formula, symmetry, system, theory, remark, result
α-cristobalite SiO2(101) with 4.9 F per nm², -, "top Si atom (originally bonded to 3 O and 1 F) carrying 1 OH (the surface has 1 F fewer), 1.63 nm² cell", r²SCAN+rVV10, -, "net Bader charge on the Si atom 3.36 e; Q_Bader(ligands, total) -0.81 e; outward movement of the Si atom 0.04 angstrom; minimum Si-surface bond length 1.61 angstrom; remaining surface coordination of the Si atom, ligands excluded 3"
Si on Ti's site in a stack of amorphous HfO2 between TiN(001) electrodes with 5.2 more O per nm², -, "0.9 Å from the electrode's outer plane at interface 1, at a site bonded to 5 N + 1 O, 8.6×10¹³ per cm²", HSE, one site in one model; the defect moves or rebonds away from this site; includes another atom's leaving its site, Q_Bader(Si) 3.20 e
cubic BAs, -, point defect Si_B, r²SCAN, -, Bader charge of the Si atom in charge state +1 2.05 e
alpha-GeSe, Pnma, point defect Si_Se, r²SCAN+rVV10, -, Bader charge of the Si atom in charge state 0 0.23 e; Bader charge of the Si atom in charge state -2 -0.11 e